Cs₂ThAu₂Se₄ (C2/m) was studied in DFT (PBEsol), where its shear modulus (VRH average) equals 8.88 GPa, its E_VRH equals 23.31 GPa, its νH equals 0.313, its vL (polycrystal) equals 2.158 km/s and its isotropic aggregate VS equals 1.126 km/s.
K2NaGaI4 (P2/m) was studied in PET-OMat-S (machine-learned potential), where its shear modulus (VRH average) equals 6.63 GPa, its E_VRH equals 16.95 GPa, its νH equals 0.279, its vL (polycrystal) equals 2.511 km/s, its isotropic aggregate VS equals 1.390 km/s and its elastic-constant Debye temperature TD equals 133.6 K.
Within MACE-MPA-0 (machine-learned potential), MgLaAl₂ (P4/mmm) is found to have a shear modulus (VRH average) of 42.22 GPa, an E_VRH of 100.7 GPa, a C11 of 104.2 GPa, a C12 of 17.29 GPa, a C13 of 37.24 GPa and a C33 of 101.4 GPa.
Within PET-OMat-S (machine-learned potential), BeZnSi2Sb3P (P1) is found to have a shear modulus (VRH average) of 38.13 GPa, an E_VRH of 94.57 GPa, a frequency of the highest optical mode at Γ in the computed cell of 522.7 cm-1, an enthalpy of mixing ΔH_mix from the I-4 end members BeZnSi₂P₄ and BeZnSi₂Sb₄ of 27.15 meV atom⁻¹, a νH of 0.240 and a vL (polycrystal) of 4.963 km/s.